1. Ni3Sn4(001) deposited on Ga2AsP(001) [zincblende (100)]: r2SCAN+rVV10 (remark: this method failed a lab check: work of separation) work of separation 1.34 J/m²
2. amorphous-SiO2/mostly crystalline HfO2 interface with an oxide layer of Pr and Ba in a 75:25 ratio: r2SCAN with HSE06's opening (remark: a learned potential made the glass; 4f levels left out) calculated slab gap 4.862 eV
3. amorphous Ta0.8Si0.2O1.46N0.63/Si gate stack: r2SCAN with hybrid band edges (remark: a learned potential made the glass; this method failed its lab check) electron barrier 0.299 eV, hole barrier 2.713 eV
4. P6/mmm ThNi2(0001) on F-43m BAs(111)B: r2SCAN+rVV10 shortest distance across 1.99 Å, interface dipole -0.23 eV